Simulation summary

| Formula | Space group | System | Theory | Density of states within about 0.2 eV of the Fermi energy [states/eV per atom] |
|---|---|---|---|---|
| CoCu2Al4 | - | (100) film, about 12 Å thick (on the ordered crystal's own axes) | SCAN+rVV10 | 0.480 |
| strontium platinum arsenide SrPtAs | - | thin (11-20)-oriented layer, about 11 Å thick (on the ordered crystal's own axes), with Ba for the outermost Sr | HSE06 | 0.296 |
| cerium oxide CeO | Fm-3m | (001) facet, 9.8 Å film | HSE06 | 0.622 |
| Sc6PtTe2 | P-62m | (10-10) surface, 13.4 Å film | HSE12 | 0.641 |